Simulation summary

[r2SCAN+rVV10] Ni33Cs2Ge15 (P-3m1, trigonal) (remark: the magnetic order is undecided): net spin moment = 0.02 Bohr magnetons per atom
[r2SCAN] Bi3Pd12Mn (P4/mmm, tetragonal): bulk elastic modulus = 146 GPa
[r2SCAN] Ru4VGe3 (Im-3m, cubic): bulk elastic modulus = 247 GPa
[optB86b-vdW] Ga3Te2S (Cmcm): average volume per atom = 27.9 Å3/atom
[r2SCAN+rVV10] Al5Lu2GdO12 (I-42d, tetragonal): shear modulus of elasticity = 114 GPa, tensile modulus = 287 GPa
[r2SCAN+U, scaled to measurement] TaZn2Sr4SbO10F2 (Cm, monoclinic), ion: Mn2+: r2SCAN+U-derived photon energy of Mn(II) emission = 1.86 eV
[r2SCAN] KMgAl3TiSi2O12 (C2): net spin moment = 0.00 Bohr magnetons per atom
[r2SCAN] Al2Co3Y (P6_222, hexagonal): average volume per atom = 15.2 Å3/atom
[r2SCAN] PrAu2Ga2 (P4/nmm) (remark: 4f moments left out): net spin moment = 0.00 Bohr magnetons per atom
[HSE06, as a correction to r2SCAN+rVV10] CuCrO4 (Cmcm), (010) surface: E_vac − E_VBM (HSE06) = 9.06 eV, HSE06 electron affinity of the most stable surface = 6.33 eV
[r2SCAN] Ti8KO8N4 (P-3m1, trigonal), (0001)-oriented surface: surface energy = 0.23 J/m2
[B3LYP] Al17Au18PS36 (P-3m1, trigonal): calculated density = 5.86 g/cc
[r2SCAN+U] Pu6LiRb5Cl36 (R3, rhombohedral): calculated density = 3.26 g/cc, energy above the lowest-energy combination of other phases = 63 meV/atom
[r2SCAN] UTaC2 (Pnma), (111) surface: surface energy = 2.44 J/m2
[r2SCAN+U+rVV10] Cu3Ge4O12H2 (P-1, triclinic): shear modulus of elasticity = 28 GPa, tensile modulus = 70 GPa
[r2SCAN+rVV10] Zr2In2CdS8 (Imm2, orthorhombic): computed Eg = 1.55 eV
[r2SCAN] Mo4Hf9P (P6_3/mmc, hexagonal): formation energy per atom = -0.33 eV per atom
[HSE06] Ga2SrSeS3 (Fddd, orthorhombic): computed smallest valence-to-conduction band separation at the same k-point = 3.65 eV, computed band gap including spin-orbit coupling = 3.59 eV
[r2SCAN] Cu2Ac4Te3 (C2/m, monoclinic), (112)-oriented surface: surface energy = 0.57 J/m2
[r2SCAN] V3W13SnAs (Amm2): average volume per atom = 16.2 Å3/atom
[r2SCAN] Sn2AlAg5 (Pmm2, orthorhombic): shear modulus of elasticity = 17 GPa, tensile modulus = 48 GPa
[r2SCAN] Rh2AcGe (Cmcm, orthorhombic), slab: large (remark: −0.88 eV on another face): adsorption energy of H2O calculated with the r²SCAN functional = -0.63 eV
[r2SCAN+U] NiMgY2O6 (P2_1/m, monoclinic), (121)-oriented surface: adsorption energy of atomic hydrogen on a surface anion = -2.76 eV
[HSE06] TlGa9O10H10F20 (P-1, triclinic): computed Eg = 4.96 eV